With r²SCAN molecular dynamics, we obtain for the Si PKA in silica (SiO2) (α-quartz structure, 4-fold coordinated by O, 180-atom supercell at 0 K, PKA direction about 3° off a bond axis, pointing away from that neighbour, 66° from the nearest bond direction, 68° from the c axis, impact parameter 1.4 Å with the Si atom 4.7 Å ahead, single trajectory at a PKA energy of 42.8 eV) a number of vacant O sites left of 0.00, a number of vacant Si sites left of 1, a number of atoms left out of place (interstitial, shifted or on another element's site) of 11, a number of atoms that took a like atom's site of 0.00 and a final distance of the struck atom from its site of 4.5 Å.
Calculations on Fe on Ga's site next to interstitial F in wurtzite GaN (P63mc) (charge -1, spin 5/2, about Cs symmetry, nucleus: N with 3 Ga at 1.90 to 1.99 Å and 1 Fe at 2.04 Å, 2.04 Å from the atom with the most spin, mean of 2 alike) with hybrid DFT (HSE06) yield a net p spin on the atom (in its PAW sphere) of 0.098 electrons.
Calculations on the point defect Au_In in zinc-blende indium arsenide (F-43m) (neutral charge state, spin magnetic moment 2 μB) with HSE06 (partly with r²SCAN force constants) + T-matrix and Boltzmann transport (remark: the same calculation in r2SCAN missed its lab check; leaves out scattering by the defect's spin or reorientation; from a small supercell, whose images affect the defect strongly) yield a lattice thermal conductivity at 300 K (1e17 defects/cm³) of 26.9 W/(m K), a lattice thermal conductivity at 300 K (1e18 defects/cm³) of 24.8 W/(m K), a lattice thermal conductivity at 300 K (1e19 defects/cm³) of 17.9 W/(m K), a lattice thermal conductivity at 300 K (1e20 defects/cm³) of 9.06 W/(m K) and a lattice thermal conductivity at 300 K (1e21 defects/cm³) of 3.39 W/(m K).
With DFT (PBEsol), we obtain for Zn diffusion along the Σ9 (114)[1-10] symmetric tilt grain boundary in bcc Mo (remark: the same calculation in r2SCAN missed its lab check) a segregation energy from its most stable site in bulk Mo (negative if bound) of -0.66 eV.
Calculations on the point defect Cu_Si in 3C-silicon carbide (charge state -1, 2 unpaired electrons) with hybrid DFT (HSE06) (remark: rough, as its electronic state depends on the k-points) yield a distance from Cu to C (the 3 nearest C) of 2.01 Å, a stretching force constant between Cu and C (the 3 nearest C) of 4.5 eV/Å², a distance from Cu to C (the 4th nearest C) of 2.02 Å and a stretching force constant between Cu and C (the 4th nearest C) of 5.7 eV/Å².
With DFT (r2SCAN), we obtain for K on W's site in amorphous W39Si23N38 (mean over sites) (remark: not checked against measurements; a learned potential made the glass; some hops differ from the host atom's; only 2 sites gave a value; sites were chosen for an easy hop of the host's atom) a binding energy to a neighbouring W vacancy (positive if they attract) of 0.18 eV.
Calculations on a W atom (bonded to 5 Se at 2.48 to 2.53 Å and 1 W at 3.14 Å; 2.6 Å from the defect's centre; 3.1 Å into the monolayer WSe2 from the other interface) at a Se vacancy (charge -2; 1.6 Å into the monolayer WSe2 from the interface) in a stack of a-HfO2 on monolayer WSe2 with PBEsol ΔSCF on HSE06+D3(BJ) geometries (remark: atoms' shifts narrowly missed their lab check; one small model of the interface) yield a core-level W 4f binding-energy shift (relative to the same atom without the defect) of -1.19 eV, an initial-state part of the W 4f shift (relative to the same atom without the defect) of -1.14 eV and a final-state (screening) part of the W 4f shift (relative to the same atom without the defect) of -0.05 eV.
Calculations on the point defect Mn_Ga in zinc-blende gallium phosphide (charge 0, spin 2, about C3v symmetry, nucleus: P with 4 Ga at 2.36 Å, 5.98 Å from the atom with the most spin, mean of 3 alike) with PBEsol on HSE06 geometries yield a net spin on the atom (in its Voronoi cell) of -0.013 electrons.
With ωB97M-V//r²SCAN+rVV10, we obtain for the etch step (*N)2(*NH)SiF + HCl(g) → (*N)(*NH)SiClF + *NH (HCl breaking the Si-N back bond (to *N)) on β-Si3N4(0001) surface with 6.0 NH2 and 6.0 NH groups per nm² (surface unit cell of 1.50 nm²) (remark: not checked against measurements) a reaction energy (from the separated reactants to the product) of 1.32 eV and a reaction energy (from the separated reactants to the product, at the best site found) of 0.57 eV.
With r²SCAN + T-matrix, we obtain for the O vacancy in β-gallium oxide (C2/m) (O(3-fold) site, two fourfold-coordinated Ga neighbours, neutral charge state) (remark: not checked against measurements; a lower structure may have been missed; this charge state may not be the stable one) a lowest resonant phonon-scattering frequency (sharp or broad, from the scattering phase shifts) of 3.4 THz.
With DFT (LDA), we obtain for polar orthorhombic (Pca21) Hf0.5Zr0.5O2 with Ho on 12.5% of the cation sites and compensating vacancies on 3.12% of the O sites (stress-free, one quasi-random Hf14Zr14Ho4O62 cell, single domain, axis 1 the long one and 3 along the polarization as counted from fluorite) (remark: not checked against measurements; functionals disagree widely) a piezoelectric constant d33 of -2.0 pm/V and a piezoelectric constant d33,f of a clamped film (along c) of -1.89 pm/V.
With DFT (r2SCAN), we obtain for He bound to the Co vacancy in cobalt disilicide (CoSi2) (Fm-3m) (He adjacent to 8 Si and 5 Co) (remark: rough, from a coarse k-mesh) a relaxation volume of 0.7 Å³.
With r²SCAN+rVV10, we obtain for the reaction Si-N + HCl → Si-Cl + H-N of one molecule with one Si-N bond in hydrogenated amorphous silicon carbonitride (SiCN:H) with 21% H (modelled as Si46N32C26H28) (at one 1.71 Å bond picked for a low transition state and as typical, with the attacked Si bonded to 1 H and 3 N, and the leaving N to 1 H and 2 Si at angles of 92° and 131° to the bond) (remark: the glass is a bond-switching model; this glass's gap and easiest reactions may be those of defects; the attacked bond doesn't fully break) a theoretical gap of the cell at Γ (in the product) of 1.69 eV.
With HISS, we obtain for an interfacial N dangling bond backed by three Ga, with F added, in Si3N4 on the polar faces of GaN (depth 1.1 Å in the GaN, N-polar (000-1) face against Si3N4, interface 2) (remark: one site in one model; a lower structure may be missing; the passivant doesn't stay bonded at the defect; the defect moves or rebonds away from this site; the same calculation in HSE06 missed its lab check) a transition level above valence band of GaN (0/-1) of 1.89 eV and a transition level above valence band of GaN (-1/-2) of 2.37 eV.
With PBEsol + Kubo-Greenwood, we obtain for randomly placed Sn atoms on Al sites in NiAl (Pm-3m) (6.1 per 100 lattice sites, or 12% of the Al sites, atoms at rest, averaged over directions) a residual resistivity of 4.5 μΩ cm and a residual resistivity per defect concentration of 0.73 μΩ cm per % of sites.
With G0W0@ωB97X-D3(BJ)//ωB97X-D3(BJ), we obtain for gaseous YMe (name: methylyttrium) (remark: not checked against measurements) a binding energy of occupied level 1 (counted from the highest, with levels of like energy grouped) of 6.0 eV, a binding energy of occupied level 2 (counted from the highest, with levels of like energy grouped) of 9.4 eV, a binding energy of occupied level 3 (counted from the highest, with levels of like energy grouped) of 13.4 eV, a binding energy of occupied level 4 (counted from the highest, with levels of like energy grouped) of 21.1 eV and a binding energy of occupied level 5 (counted from the highest, with levels of like energy grouped) of 33.3 eV.